Calculations on the gas-phase reaction CH3CHCHC(CH3)O → CH3C(O)CHCHCH2 + H with PBE0-D3(BJ) (remark: not checked against measurements) yield an enthalpy of reaction at 298 K of 337.4 kJ/mol and a reaction entropy ΔS at T = 298 K and p = 1 bar of 116 J/(mol K).
Calculations on the gas-phase reaction Bi(NEtMe)3 + NH3 → Bi(NH2)(NEtMe)2 + HNEtMe with PBE0-D3(BJ) (remark: not checked against measurements) yield an enthalpy of reaction at 298 K of 4.9 kJ/mol and a reaction entropy ΔS_r (298 K, 1 bar) of 41 J/(mol K).
Calculations on the gas-phase reaction SiI3OCH3 → SiHI3 + HCHO with r2SCAN+rVV10//PBE0-D3(BJ) (remark: not checked against measurements) yield an enthalpy of reaction at 298 K of 202.6 kJ/mol.
With PBE0-D3(BJ), we obtain for the gas-phase reaction Mo(OiPr)6 → Mo(OH)(OiPr)5 + propene (remark: not checked against measurements) an enthalpy of reaction at 298 K of 82.3 kJ/mol and a reaction entropy ΔS_r (298 K, 1 bar) of 190 J/(mol K).
Calculations on the gas-phase reaction SiH3OCH3 → SiH3O + CH3 with r2SCAN+rVV10//PBE0-D3(BJ) (remark: not checked against measurements) yield an enthalpy of reaction at 298 K of 357.6 kJ/mol.
With r2SCAN+rVV10//PBE0-D3(BJ), we obtain for the gas-phase reaction Ti(N(CH3)2)2Cl2 → Ti(CH3NCH2)(N(CH3)2)Cl2 + H (remark: not checked against measurements) an enthalpy of reaction at 298 K of 337.4 kJ/mol.
With r2SCAN+rVV10//PBE0-D3(BJ), we obtain for the gas-phase reaction PtF3 → PtF2 + F (remark: not checked against measurements; spin-orbit coupling is treated only roughly) an enthalpy of reaction at 298 K of 237.6 kJ/mol.
Calculations on the gas-phase ligand exchange AlCl3 + Al(N(CH3)2)3 → Al(N(CH3)2)Cl2 + Al(N(CH3)2)2Cl with PBE0-D3(BJ)//ωB97X-D3(BJ) (remark: not checked against measurements) yield a ΔH_rxn at 298 K of -31.8 kJ/mol.
Calculations on the gas-phase reaction O2 → 2 O with ωB97M-V//PBE0-D3(BJ) (remark: not checked against measurements; unsure, as CCSD(T) disagrees) yield an enthalpy of reaction at 298 K of 505.9 kJ/mol.
Calculations on the gas-phase reaction Si(OEt)4 + H2O → Si(OH)(OEt)3 + EtOH with PBE0-D3(BJ) (remark: not checked against measurements) yield an enthalpy of reaction at 298 K of 5.4 kJ/mol and a reaction entropy ΔS_r (298 K, 1 bar) of 42 J/(mol K).
With r2SCAN-D4//PBE0-D3(BJ), we obtain for the gas-phase reaction BMe2(NEt2) → BMe2(NHEt) + C2H4 (remark: not checked against measurements) an enthalpy of reaction at 298 K of 75.8 kJ/mol.
With ωB97M(2)//PBE0-D3(BJ), we obtain for the gas-phase reaction WBr6 + SiH4 → WHBr5 + SiH3Br (remark: not checked against measurements) an enthalpy of reaction at 298 K of -18.2 kJ/mol.
With CCSD(T)//ωB97X-D3(BJ), we obtain for the exchange reaction RhF6(g) + BH3(g) → RhHF5(g) + BH2F(g) (remark: not checked against measurements; a large T1 diagnostic; a species has a lower, rearranged form) a ΔH_rxn at 298 K of -192.9 kJ/mol.
Calculations on the gas-phase reaction Ni(Me-amd)2 → Ni(CH3NC(CH3)NCH2) + HMe-amd (HMe-amd: N,N'-dimethylacetamidine, Me-amd: N,N'-dimethylacetamidinate) with ωB97M(2)//PBE0-D3(BJ) (remark: not checked against measurements; a ground state's spin is unsure) yield an enthalpy of reaction at 298 K of 292.7 kJ/mol.
Calculations on the gas-phase reaction BiH2(iPr) → BiH + C3H8 with ωB97M-V//PBE0-D3(BJ) (remark: not checked against measurements; spin-orbit coupling is treated only roughly) yield an enthalpy of reaction at 298 K of -26.9 kJ/mol, a reaction free energy at 298 K and 1 bar of -65 kJ/mol, a reaction free energy at 500 K and 1 bar of -91 kJ/mol and a reaction free energy at 700 K and 1 bar of -116 kJ/mol.
With r2SCAN-D4//ωB97X-D3(BJ), we obtain for the gas-phase abstraction Ir(MeCp)(cod) + CH3 → Ir(cyclo[C(CH2)CHCHCHCH])(cod) + CH4 (cod: 1,5-cyclooctadiene) (remark: the same calculation in ωB97M-V missed its lab check on transition metals' reaction enthalpies) a ΔH_rxn at 298 K of -60.8 kJ/mol.